According to r2SCAN+rVV10, IrS₂ [Fd3̄m] has a ΔHf of -0.29 eV per atom. In the lab, IrS2 (Pnma) shows a formation enthalpy of -138 kJ/mol.
According to DFT-r2SCAN, PtAu2MoO6 [P21/m] (no spin) has a ΔHf of -0.96 eV per atom.
At the DFT-r2SCAN level, CoNiIr3In2 [P63/mmc] shows a crystal density of 13.17 g/cm³, an E_hull (compound itself excluded from the hull) of 233 meV per atom, an E_coh of 4.97 eV per atom and a density of states at the Fermi energy of 0.68 per eV per atom.
According to r2SCAN+rVV10, As₃Ga₂Sb [P3m1] has a crystal density of 5.69 g/cm³, an E_hull (compound itself excluded from the hull) of 49 meV per atom, an E_coh of 3.26 eV per atom and a density of states at the Fermi energy of 0.06 per eV per atom.
According to r2SCAN+U, Cu₂NiO₅W [P1̄] has a cell volume per atom of 13.3 A^3/atom.
At the DFT-r2SCAN level, Ga₄N₅Y [R3m] shows a crystal density of 5.93 g/cm³, an E_hull (compound itself excluded from the hull) of 136 meV per atom and an E_coh of 4.72 eV per atom.
According to DFT-r2SCAN, Mn₂N₅Ti₃ [R3̄m] has a crystal density of 5.44 g/cm³, an E_hull (compound itself excluded from the hull) of 56 meV per atom, an E_coh of 5.80 eV per atom and a density of states at the Fermi energy of 0.20 per eV per atom.
According to r2SCAN+U, Ca₅NaNi₄O₁₂ [C2] (remark: the magnetic order is undecided) has a maximum local magnetic moment of 1.68 Bohr magnetons, a saturation magnetization of 0.14 T and an energy of the lowest non-ferromagnetic order relative to the ferromagnetic state of 0.0 meV per magnetic atom.
At the DFT-PBEsol level, a (103) slab of CCoLu [P4₂/mmc] shows a surface energy of 2.19 J/m^2.
According to DFT-r2SCAN, a (103) slab of Ge₄Mn₃MoSm₂ [P4̄m2] has a surface energy of 1.17 J/m^2.
At the r2SCAN+U level, FeMn₂O₆Os [R3] shows a maximum local magnetic moment of 4.02 Bohr magnetons, a saturation magnetization of 0.21 T and an energy of the lowest non-ferromagnetic order relative to the ferromagnetic state of -242.4 meV per magnetic atom.
According to optB86b-vdW, Pb₂Ra₅Te₄ [I4/mmm] has a ΔHf of -1.33 eV per atom.